First-principles data

Within one-shot HSE06 on r2SCAN+rVV10 orbitals and geometries, an unsupported 6-cation-layer ZrO2 (100) slab cleaved from the monoclinic P21/c phase (NH substituted for O on both faces, 1 per face per 28 Å² cell) (remark: not checked against measurements; sensitive to the arrangement of H; the k-mesh can miss a band edge) is found to have an average ionization potential of the two surfaces of 6.83 eV, an EA (average of both surfaces) of 1.67 eV and a computed E_gap (counting any surface states) of 5.15 eV.
Within r2SCAN+rVV10, an isolated slab with 5 metal-atom layers built from bulk P42/nmc HfO2 in the (101) orientation (3.6 × 3.6 × 5.2 Å cell setting, each surface with 1 × (2 N in place of 3 O) per 45 Å² cell) (remark: the same calculation in HSE06 missed its lab check; it may have no barrier to the lower form; only metastable; the k-mesh can miss a band edge) is found to have an ionization energy (IE) from the bulk VBM to the mean vacuum level of the two faces of 7.18 eV.
Within one-shot HSE06 on r2SCAN+rVV10 orbitals and geometries, a free-standing (001) film of 2 cation layers cut from polar orthorhombic (Pca21) Hf0.5Zr0.5O2 (polar axis c, Hf and Zr in alternate planes, with 2 × (O replaced by 2 F) on each face per 26 Å² cell, faces named by its polarization as cut) (remark: not checked against measurements; the film left that phase as it relaxed, and what it became depends on the search; the k-mesh can miss a band edge) is found to have an ionization potential of the positively poled surface of 8.67 eV, an ionisation energy I of the surface with negative bound charge of 8.67 eV, an electron affinity χ of the positively poled surface of 2.60 eV, a P− surface electron affinity of 2.60 eV and a computed E_gap (counting any surface states) of 6.07 eV.